First-principles data

| compound | space group | method | average volume per atom [Å³/atom] |
|---|---|---|---|
| NiCoSi4 | R-3m, No. 166 | SevenNet-l3i5 (machine-learned potential) | 13.0 |